First-principles data

* a Se vacancy with added F near the interface of amorphous HfO2 on monolayer WSe2, 1.6 Å into the monolayer WSe2 from interface 1: TASK (remark: one site in one model; one charge is only metastable; includes a wider rearrangement of the stack; its depth differs with its charge; the same calculation in HSE06 missed its lab check) transition level above valence band of monolayer WSe2 (0/-1) -0.34 eV